(2×2)-O/Ru(0001), 0.25 ML in hcp hollow sites, band of the Ru-O stretch of O bonded to three Ru and Si (one mode per cell) at the reacting site after the step SiMe3(NMe2) → SiMe3* + NMe2*, 1.0 nm² cell | r2SCAN+rVV10 (remark: such values missed their lab check in r2SCAN+rVV10; the product may have lower forms) | harmonic vibrational wavenumber ν̃ 347 1/cm | harmonic freq. (deuterated, H → D) 329 1/cm
single Au adatom at a close-packed step on the Ir(100) surface | PBEsol | adatom energy at the step bottom relative to the terrace -0.192 eV
bixbyite In2O3 [Ia-3], substitutional Zr on the In site next to substitutional Zn on the In site, charge +1, spin 1/2, on the In site with 6 O at a mean 2.19 Å and the In site with 6 O at a mean 2.19 Å, about C1 symmetry, nucleus: In with 6 O at 2.12 to 2.26 Å, 2.26 Å from the atom with the most spin | HSE06 | C_Q(¹¹⁵In) 171 MHz | η 0.54 | net spin within the atom's Voronoi cell -0.006 electrons | s-orbital spin population in the atom's PAW sphere -0.003 electrons | PAW-sphere p spin population of the atom -0.005 electrons | d-orbital spin population in the atom's PAW sphere -0.001 electrons
Ta [Im-3m], randomly placed Br atoms on Ta sites, 3.0 per 100 lattice sites | r2SCAN on PBEsol geometries | approximate Ta share of the projected DOS at the Fermi level 100 % | approximate Br share of the projected DOS at the Fermi level 0.0 %
the reaction cyclo[CCCHCHCHCH]* → cyclo[CCCCHCHCH]* + H* on Si/Ti-terminated C54-TiSi2(131) (axes a < b < c) | RPBE//rev-vdW-DF2 | energy barrier for the surface reaction from the adsorbed initial state 1.44 eV
CdF2(s) [Fm-3m], etch reaction CdF2(s) + HBr(g) → CdFBr(g) + HF(g) | ωB97M-V//r2SCAN+rVV10 (remark: only r2SCAN+rVV10 has a lab check's verdict) | total reaction energy per atom removed 2.07 eV
2H-AlN, substitutional Ru on the Al site, charge -2, spin 3/2, about C3v symmetry, nucleus: Al with 4 N at 1.82 to 1.93 Å, 2.91 Å from the atom with the most spin, mean of 3 alike | r2SCAN on HSE06 geometries | ²⁷Al nuclear quadrupole coupling constant (NQCC) -6.43 MHz | net spin within the atom's Voronoi cell 0.011 electrons
m-HfO2(-111), clean surface, etch step *OH + *OH → *O + H2O(g) (H2O forming from OH and a neighbouring OH; once the site has reacted with 2 HF), 1.31 nm² cell | HSE06-D3(BJ)//r2SCAN+rVV10 (remark: not checked against measurements; a higher saddle may lie on the way; the initial surface may have a lower form; the reference surface relaxed to a lower form; the saddle covers only a later part of the step; the saddle covers only part of the step) | barrier for the reverse step, starting from the adsorbed products 0.48 eV